First-principles data

formula & space group & case & theory & remark & smallest-magnitude principal value of the ⁷³Ge hyperfine tensor [MHz] & ⁷³Ge A-tensor principal component (second largest in magnitude) [MHz] & largest-magnitude principal value of the ⁷³Ge hyperfine tensor [MHz] \\
\hline
rutile germania & - & vanadium substituting for Ge, charge -1, spin 1, about D2h symmetry, nucleus: Ge with 6 O at 1.85 to 1.93 Å, 3.42 Å from the atom with the most spin, mean of 4 alike & HSE06 & the isotropic part lacks core polarization & -3.01 & -3.02 & -3.38 \\
diamond-cubic Ge & Fd-3m & Sb on Ge's site next to a vacancy of Ge, at the measured lattice, charge -2, spin 1/2, about Cs symmetry, nucleus: Ge with 4 Ge at 2.46 to 2.52 Å, 4.46 Å from the atom with the most spin, mean of 2 alike & HSE06 & probably depends on the cell's size; the isotropic part lacks core polarization & -4.02 & -4.07 & -6.45 \\